DFT results

Task: estimate the PET-OMAD-S+D3(BJ) (machine-learned potential) result for C10H16N2Se2 (P-1, triclinic) (under 1 GPa).
Answer: volume 9.0 Å³ per atom

Q: What does MS-PBEl give for VWZn (P3m1, trigonal)?
A: The energy of formation is 0.13 eV per atom.

Task: estimate the DFT-PBEsol result for WCo4Pt (F-43m, cubic).
Answer: volume 11.6 Å³ per atom

Task: estimate the DFT (r2SCAN) result for In3AsSb2 (P-3m1).
Answer: density of states within about 0.4 eV of the Fermi level 0.496 states/eV per atom